First-principles data

Task: estimate the HSE06 hybrid DFT result for Fe on Si's site in 4H-SiC (P63mc) (4H polytype, charge +1, spin 3/2, on the hexagonal site of Si, about C3v symmetry, nucleus: C with 4 Si at 1.88 to 1.89 Å, 4.74 Å from the atom with the most spin, mean of 3 alike) (remark: the ground state is unsure).
Answer: smallest-magnitude principal value of the ¹³C hyperfine tensor 1.64 MHz, A(¹³C) principal value (second largest in magnitude) 1.68 MHz, ¹³C hyperfine principal value A<sub>zz</sub> (largest in magnitude) 3.43 MHz and core-polarization contribution to the ¹³C isotropic hyperfine coupling constant -0.35 MHz